Formula & Space group & System & Method & Remark & Result \\
\hline
gas-phase DEA channel SiF3(NiPr2) + e⁻ → SiF3 + NiPr2⁻ & - & - & B2GP-PLYP-D3(BJ)//ωB97X-D3(BJ) & not checked against measurements & 0 K thermochemical limit for the reaction 3.76 eV \\
aminated monoclinic HfO2(001), with 3.8 bridging NH2 and 3.8 bridging OH per nm² & - & reaction NH2* + BuSH → SBu* + NH3 (BuSH = butanethiol), 1.06 nm² cell, gas at 10 Pa & transition-state theory on ωB97M-V//r2SCAN+rVV10 & not checked against measurements; the slab has a lower form & Arrhenius-form activation energy for release of the gaseous product from the surface at 250 °C 0.44 eV; log10(k_des/s⁻¹) of the gaseous product at 250 °C 12.0 \\
clean (111) surface of copper & - & reaction [C4H9O3P]H* + Hf(MeCp)2Me(OMe) → [C4H9O3P]Hf(MeCp)2(OMe)* + CH4 (Hf(MeCp)2Me(OMe) = methoxo(methyl)bis(methylcyclopentadienyl)hafnium) at a full inhibitor layer of butylphosphonic acid (bound by BuPO3H2 → PC4H10O3* + ½ H2; 5.4 per nm²), less one molecule per cell,, in-plane cell area 1.48 nm² & r2SCAN+rVV10 & the reference layer relaxed to a lower form & interatomic distance between the reacting hydrogen and carbon atoms at the transition state 1.30 Å; interatomic distance between the reacting hafnium and oxygen atoms at the transition state 3.57 Å; interatomic distance between the reacting oxygen and hydrogen atoms at the transition state 1.29 Å; interatomic distance between the reacting hafnium and carbon atoms at the transition state 2.45 Å \\
aqueous oxidation of the Si-H bond of Si(SiH3)3-H (a cluster model of silicon) by peracetic acid with HF & - & concerted oxidation pathway, 3 extra explicit waters, 1 mol L⁻¹ pre-associated etchant & ωB97M-V/C-PCM//B3LYP-D4 & this method missed its lab check; the change with temperature is unreliable; B3LYP-D4 and ωB97M-V disagree, so the saddle may be misplaced; probably too high, as this functional overestimates saddles with a long O-O bond & base-10 logarithm of the per-bond Eyring rate in s⁻¹ at 80 °C and a pre-associated etchant concentration of 1 mol L⁻¹ -10.3 \\
wurtzite BeO & P63mc & interstitial F, charge -1 & DFT-PBEsol & - & F–Be interatomic distance (3 closest Be neighbours) 1.59 Å; F–Be bond-stretching force constant (3 nearest Be neighbours) 6.1 eV/Å²; F–O interatomic distance (6 closest O neighbours) 2.10 Å; F–O bond-stretching force constant (6 nearest O neighbours) 12.0 eV/Å² \\
4H-SiC & - & point defect Mg(Si), 4H, Si k site, charge state +1, S = 3/2, approx. C_3v symmetry & DD-PBE0 on HSE06 geometries & such values missed their lab check; not corrected for spin contamination; values under 150 MHz may be the supercell's & ZFS parameter D (spin-spin only) 110 MHz; unsigned ZFS E value (electron spin dipolar term only) 0.00 MHz \\
amorphous SiO2 with 4.1 OH per nm² & - & reaction [C4H7O2]* + MoCl5 → Cl* + [C4H7O2]MoCl4 at a full inhibitor layer of butanoic acid (bound by nPrCOOH + OH* → C4H7O2* + H2O; 3.4 per nm²), less one molecule per cell,, 1.45 nm² cell, gas at 10 Pa & transition-state theory on rev-vdW-DF2//r2SCAN+rVV10 & not checked against measurements; one patch of a glass that a learned potential made; the slab has a lower form; with estimated vibrations & log10[k(400 °C)/s⁻¹] for the adsorbed precursor state reacting -1.0 \\
lanthanum-doped zinc blende Al0.83Sc0.17N, 4.17 at.% on the cation sublattice & - & no applied stress, one SQS realization with cell contents Al38Sc8La2N48 & HSE06 on r2SCAN+rVV10 geometries & this method missed its lab check & calculated band gap (counting any defect levels) 3.73 eV \\
CH3C(O)OOH + Si(GeH3)3(SiH2OH) → CH3COOH + Si(GeH3)3(OSiH2OH) (in water) & - & solutes in molecular (undissociated) form, 1 M in pure water, implicit solvation only & r2SCAN-D4/SMD//B3LYP-D4 & checked against only a few measurements & reaction Gibbs energy Δ_rG at 25 °C -484.8 kJ/mol \\
reactant complex of the gas-phase abstraction Ru(cymene)(chd) + OH → Ru(cyclo[C(CH(CH3)2)CHCHC(CH2)CHCH])(chd) + H2O & - & doublet; chd: 1,3-cyclohexadiene, cymene: p-cymene & r2SCAN-D4//ωB97X-D3(BJ) & not checked against measurements & H_rel (298 K, separated reactants as zero) -146.2 kJ/mol \\
gaseous RuMeF2⁺ & - & quintet, cation of: difluoro(methyl)ruthenium & ωB97M-V//ωB97X-D3(BJ) & the singlet is spin-contaminated, so the true gap may differ much; a ground state's spin is unsure & electronic energy of the S = 0 state relative to the S = 2 state 0.41 eV \\
amorphous Si3N4 surface with 4.3 F/nm² and 4.3 NH/nm² & - & etch step (*N)3SiF + COF2(g) → (*N)2SiF2 + *N(COF) (COF2 breaking the Si-N back bond), central Si with r(Si–F) = 1.58 Å and r(Si–N) = 1.73, 1.77, 1.80 Å before reaction, scissile bond 1.77 Å, A_cell = 1.16 nm² & RPBE//r2SCAN+rVV10 & r2SCAN+rVV10 missed its lab check on barriers; its edge-sharing tetrahedra may be unusually reactive; one patch of a glass that a learned potential made; one site of one small amorphous model; the surface is metastable, as it has a lower form & energy barrier from the adsorbed reactants to the transition state 1.12 eV; E_TS (relative to separated reactants) 1.53 eV; reverse barrier height 1.84 eV; effective activation energy E_a,eff (greatest rise from any state to any later state) 1.53 eV \\
amorphous WO3 with 4.1 OH per nm² (a model of tungsten's native oxide) & - & bis(ethylcyclopentadienyl)ruthenium adsorbed on a full inhibitor layer of trimethoxy(propyl)silane (bound by Si(nPr)(OMe)3 + H* → SiC5H13O2* + CH4O; 2.0 per nm²), less one molecule per cell,, 1.46 nm² cell, gas at 10 Pa & transition-state theory on rev-vdW-DF2//r2SCAN+rVV10 & not checked against measurements; one patch of a glass that a learned potential made; with estimated vibrations & base-10 logarithm of the equilibrium fractional coverage of the intact adsorbate at 250 °C, without reactions -5.6 \\
substrate-free Hf0.5Zr0.5O2 film with a thickness of 6 cation layers, cut parallel to the (100) plane of the polar Pca21 crystal & - & polar axis: c, ordering: alternate Hf/Zr planes, surface substitution: O → NH, count on each face: 2 per 26 Å² cell & r2SCAN+rVV10 & not checked against measurements & avg. cation Bader charge, cation layer no. 1 from positive polar face 2.51 e; avg. cation Bader charge, cation layer no. 2 from positive polar face 2.64 e; avg. cation Bader charge, cation layer no. 3 from positive polar face 2.67 e; avg. cation Bader charge, cation layer no. 4 from positive polar face 2.67 e; avg. cation Bader charge, cation layer no. 5 from positive polar face 2.64 e; avg. cation Bader charge, cation layer no. 6 from positive polar face 2.51 e \\
MoO3(C2H3O2)2(H2O)²⁻ ion in water solution & - & distorted octahedral, singlet, ligand bound by 2 carboxyl O; ligand, in any protonation state: acetate & B3LYP-D4/C-PCM with no outer waters & - & harmonic frequency of the highest-energy normal mode 3160 1/cm \\
the gas-phase dissociative electron attachment e⁻ + SiF2(NiPr2) → SiF(NiPr2)⁻ + F & - & - & PBE0-D3(BJ)//ωB97X-D3(BJ) & not checked against measurements & 0 K thermochemical limit for the reaction 4.61 eV \\